Computed values

- Hf4 N4 Ta1 [I4/m], pair: Hf Ta: PET-MAD scaled to r2SCAN, in a cluster expansion on structures that the potential relaxed and DFT didn't (remark: or higher) complete disordering temperature (MLIP-based cluster expansion, scaled to DFT) 4000 K